[HSE06] VNi2Si3 (P-4m2): bulk modulus = 183 GPa
[PBEsol] TaNbW2 (Fm-3m): bulk modulus = 258 GPa
[r2SCAN] Ta3Ru (Pm-3n): bulk modulus = 244 GPa
[HSE06] GaSiSb (P-3m1): bulk modulus = 63 GPa
[MACE-MPA-0 (machine-learned potential)] Cd6Zn2SSe7 (P3m1): bulk modulus = 44 GPa
[PET-OMat-S+D3(BJ) (machine-learned potential)] Cu2InAlTe4 (I-4): bulk modulus = 53 GPa
[PET-MAD-S 1.6 (machine-learned potential)] Cu6ZnGa (P-6m2): bulk modulus = 130 GPa
[PET-OMat-S (machine-learned potential)] PbGe3Se2Te2 (Cm): bulk modulus = 30 GPa
[r2SCAN] cristobalite-type GeO2 (P41212): bulk modulus = 17 GPa [lab value: GeO2 (rutile, P42/mnm): bulk modulus 257.6 GPa (ultrasonics)]
[PET-OMat-S (machine-learned potential)] Hf3Bi2 (R-3m): bulk modulus = 78 GPa
[MACE-MPA-0 (machine-learned potential)] CrMn2Ru (Fm-3m): bulk modulus = 156 GPa
[r2SCAN] Mg3BN3 (P4/mmm): bulk modulus = 127 GPa
[PET-MAD-S 1.6 (machine-learned potential)] SrGaPO (P3m1): bulk modulus = 77 GPa
[LDA] InAl2P2N (I-4m2): bulk modulus = 101 GPa
[HSE06] HfGa7 (Fm-3m): bulk modulus = 78 GPa
[LDA] PdSn2 (Fm-3m): bulk modulus = 102 GPa